First-principles data

With GGA-PBEsol, we obtain for trigonal Pb2CdSSe2 in No. 164 an elastic constant C13 of 48.23 GPa, an elastic constant C33 of 84.87 GPa, an elastic constant C44 of 30.95 GPa, a Poisson's ratio (Hill average) of 0.323, a longitudinal speed of sound in a polycrystal of 3.473 km/s and a transverse speed of sound in a polycrystal of 1.774 km/s.

Calculations on monoclinic Ti4Bi2SbAs5 in No. 6 with HSE yield a volume of 18.9 Å³ per atom.

With MACE-MPA-0 (machine-learned potential), we obtain for Ga2AlBSb4 in P3m1 (-1% biaxial strain in the (0001) plane) a lowest optical phonon at the zone centre (negative if imaginary) of 38.53 cm⁻¹.

With HISS, we obtain for orthorhombic CaAg3Ga2 in No. 65 a calculated band gap of 0.00 eV.